{"formula": "CoGaSn", "sg": "F-43m", "xc": "DFT (r2SCAN)", "v_F (rms) [10⁵ m/s]": 6.47, "plasma frequency ω_p along a [eV]": 6.42, "plasma frequency ω_p along b [eV]": 6.42, "c-axis plasma frequency [eV]": 6.42}
{"formula": "KAsP2O7", "sg": "P21/c", "xc": "DFT (r2SCAN)", "atomic volume [Å³ per atom]": 14.8}
{"formula": "Bi₂Hg₄TaF₁₂", "sg": "P1, no. 1", "xc": "DFT (r2SCAN)", "atomic volume [Å³ per atom]": 19.0}
{"formula": "Nb3Tc4Al2", "sg": "I4/mmm", "xc": "DFT (r2SCAN)", "calculated band gap E_g [eV]": 0.00}
{"formula": "ZnIn₂GeP₄", "sg": "I4̄2m, no. 121", "case": "carriers: electrons", "xc": "full matrix elements in PBEsol, on HSE06's bands", "μ_n computed using full matrix elements [cm²/(V s)]": 1600}
{"formula": "BiSn₄PTe₄", "sg": "R3m, no. 160", "xc": "hybrid DFT (HSE06)", "calculated E_g^dir [eV]": 0.33}
{"formula": "Ti₂Co₃Sn₂", "sg": "R3m, no. 160", "xc": "DFT (r2SCAN)", "remark": "the magnetic order is undecided", "maximum local magnetic moment [μ_B]": 1.38, "saturation magnetization [T]": 0.00, "absolute value of the spin polarization at E_F [%]": 0.00}
{"formula": "Tl₂O", "sg": "R3̄m, no. 166", "xc": "DFT (r2SCAN)", "bulk modulus K [GPa]": 21}
{"formula": "Th₃P₄", "sg": "I4̄3d, no. 220", "case": "carriers: holes", "xc": "PBEsol, with the gap widened to HSE06's", "electronic part of the relative permittivity after widening the bandgap to that of HSE06": 20.6, "total (electronic + ionic) dielectric constant with the gap shifted to that of HSE06": 36.3}
{"formula": "Ir₂MnSi", "sg": "I4/mmm, no. 139", "xc": "DFT (r2SCAN)", "crystal density [g cm⁻³]": 14.48, "energy above the lowest-energy combination of other phases [meV atom⁻¹]": 81, "DOS at the Fermi level [per eV per atom]": 0.28}
{"formula": "CaNi₃O₇", "sg": "R3̄, no. 148", "xc": "r2SCAN+U", "bulk modulus K [GPa]": 111}
{"formula": "Cu₂Ga₄Te₇", "sg": "C2, no. 5", "xc": "hybrid DFT (HSE06)", "formation energy from the elements [eV per atom]": -0.43}
{"formula": "PbLa₂Se₄", "sg": "I4̄2d, no. 122", "xc": "HSEsol", "ε_∞": 9.61, "frequency of the lowest-lying optic mode at the zone centre [1/cm]": 33, "highest zone-centre vibrational frequency including the LO shift [1/cm]": 205}
{"formula": "MgTiB₄", "sg": "Pmmm, no. 47", "case": "spin-orbit: if heavy", "xc": "DFT (r2SCAN)", "line resistivity at 8 nm linewidth and 300 K (square cross-section, r2SCAN with any spin-orbit coupling correction) [μΩ cm]": 25.2}
{"formula": "Sc₈AsSe₇", "sg": "Fm3̄m, no. 225", "xc": "DFT (r2SCAN)", "atomic volume [Å³ per atom]": 20.4}
{"formula": "Fe2CoRh", "sg": "P4/mmm", "xc": "DFT (r2SCAN)", "crystal density [g cm⁻³]": 9.05, "energy above the lowest-energy combination of other phases [meV atom⁻¹]": 36, "E_coh per atom [eV per atom]": 5.07, "DOS at the Fermi level [per eV per atom]": 0.63}
{"formula": "Ba₃Sr₃Ag₄Te₁₄", "sg": "P3̄, no. 147", "xc": "r2SCAN+rVV10", "elastic shear modulus [GPa]": 13, "Young's modulus E [GPa]": 36}
{"formula": "CaB₂O₄", "sg": "P6₃, no. 173", "case": "no spin", "lab value": "CaB2O4 (II, Pccn): density = 2.885 g/cm³ (high-pressure form made at 12-15 kbar)", "xc": "DFT (r2SCAN)", "crystal density [g cm⁻³]": 3.34, "E_coh per atom [eV per atom]": 6.60}
{"formula": "Li2MgGa", "sg": "P-43m", "case": "(210) surface", "xc": "DFT (r2SCAN)", "E_surf [J/m2]": 0.92}
{"formula": "LiHf₃N₄", "sg": "Pm3̄m, no. 221", "xc": "r2SCAN, from the Fermi surface", "average plasma frequency [eV]": 5.34}
{"formula": "W₂Ir₃B₅", "sg": "Imm2, no. 44", "xc": "r2SCAN+rVV10", "bulk modulus K [GPa]": 331}
{"formula": "CdAs", "sg": "Pbca, no. 61", "xc": "r2SCAN+rVV10", "formation energy from the elements [eV per atom]": -0.15}
{"formula": "NbON", "sg": "Pbca, no. 61", "xc": "DD-RSH-CAM with spin-orbit coupling", "calculated difference between the lowest direct and fundamental band gaps (E_dir − E_g) in DD-RSH-CAM [eV]": 0.02}
{"formula": "BaSr₃Zn₄Sn₁₉", "sg": "R3m, no. 160", "case": "temperature: 300", "xc": "DFT (r2SCAN)", "highest principal lattice thermal conductivity (LTC) at 300 K from an r2SCAN phonon BTE calculation [W m-1 K-1]": 0.30, "directionally averaged lattice thermal conductivity κ_l at 300 K for a monoisotopic composition (Peierls–Boltzmann equation, r2SCAN) [W m-1 K-1]": 0.29, "r2SCAN BTE 4ph share of heat-carrying phonon scattering at T = 300 K [%]": 30.0, "phonon MFP at 50% of cumulative κ_L at 300 K from the Boltzmann transport equation with r2SCAN [nm]": 2.8, "κ_ph,a (300 K, r2SCAN BTE) [W m-1 K-1]": 0.28, "κ_ph(300 K) parallel to b from the Peierls–Boltzmann equation at the r²SCAN level [W m-1 K-1]": 0.28}
{"formula": "Ba₆Ga₂O", "sg": "P2₁/c, no. 14", "xc": "DFT (r2SCAN)", "remark": "the magnetic order is undecided", "magnetization M [μB per atom]": 0.13}
{"formula": "Ca₂FeNiH₆", "sg": "Fm3̄m, no. 225", "xc": "DFT (r2SCAN)", "maximum local magnetic moment [μ_B]": 0.65, "saturation magnetization [T]": 0.00}
{"formula": "CdIn₂SnP₄", "sg": "I4̄, no. 82", "xc": "hybrid DFT (HSE06)", "calculated E_g^dir [eV]": 1.18}
{"formula": "Fe₂SiS₄", "sg": "P4̄2m, no. 111", "case": "gap: own, wavelength: 249, period: 100, width: 30, height: 150", "xc": "Meep, on r2SCAN", "ER of the wire-grid polarizer (WGP) at 249 nm [dB]": 16.9, "249 nm transmittance as a wire-grid polarizer [%]": 57}
{"formula": "Mg4PdAu3", "sg": "Im-3m", "xc": "DFT (r2SCAN)", "crystal density [g cm⁻³]": 9.69, "energy above the lowest-energy combination of other phases [meV atom⁻¹]": 3, "E_coh per atom [eV per atom]": 3.29, "DOS at the Fermi level [per eV per atom]": 0.25}
{"formula": "KCaSiH₃Br₂", "sg": "Pna2₁, no. 33", "xc": "hybrid DFT (HSE06)", "magnetization M [μB per atom]": 0.00}
{"formula": "Ca₃Hf₂N₄", "sg": "P3̄m1, no. 164", "xc": "r2SCAN, from the optical spectrum", "Drude plasma frequency [eV]": 2.95}
{"formula": "In3Ga3As2P4", "sg": "I-42d", "case": "(106) surface", "xc": "DFT (r2SCAN)", "E_surf [J/m2]": 0.72}